formula  space group  system  theory  result
WCo$_2$Al  Fm$\bar{3}$m  -  GGA-PBEsol  E$_f$ -0.18 eV per atom
Cu$_2$V$_2$O$_7$  C2/m  +2.25% shear strain between [100] and [010]  PBE+U  computed minimum direct band gap 1.878 eV
Cu$_2$SbBr  P3m1  -  r²SCAN+rVV10  near-Fermi-level density of states (DOS, window half-width ≈ 0.2 eV) 0.213 states/eV per atom
LaSb$_5$O$_{12}$  R$\bar{3}$m  -  HSEsol  computed minimum direct band gap 4.629 eV
ordered Sn$_{0.2}$Si$_{0.1}$Ge$_{0.7}$C  C2  -  GGA-PBE  computed minimum direct band gap 1.458 eV
RuCoNiSi$_6$  P3m1  -1% uniaxial strain along [1-100]  GGA-PBEsol  lattice constant a 3.798 angstrom; c-axis length 9.541 angstrom; density ρ 5.357 g/cc; average nearest-neighbor distance 2.310 angstrom; minimum first-shell coordination distance d$_{min}$ of Co 2.257 angstrom; maximum distance from Co to its first-shell neighbors 2.343 angstrom
Ga$_2$AlSb$_3$  P3m1  -  PBEsol+D3  CBM effective mass 0.03 m₀
ordered In$_{0.5}$Ga$_{0.5}$N  P$\bar{4}$m2  +4.5% uniaxial strain along [001], other dimensions held  GFN1-xTB (tight binding)  E$_{strained}$ − E$_{unstrained}$ 10.66 meV atom⁻¹; uniaxial stress (+ tensile, − compressive) 5.010 GPa
ordered Hf$_{0.75}$Ti$_{0.25}$Se$_2$  -  2D sheet  GGA-PBEsol  CBM depth below vacuum 5.26 eV
ordered Sn$_{0.25}$Si$_{1.25}$Ge$_{0.5}$C  P3m1  +0.5% biaxial strain in the (10-10) plane  PET-OMAD-S (machine-learned potential)  E$_{strained}$ − E$_{unstrained}$ 0.638 meV atom⁻¹; direction-averaged in-plane stress σ$_{ip}$ (positive for tension) 1.352 GPa
LiYPCl  R3m  -  WC  computed E$_g$ 1.80 eV
TiOF$_2$  P4/mmm  at 6 GPa  TPSS  computed minimum direct band gap 2.465 eV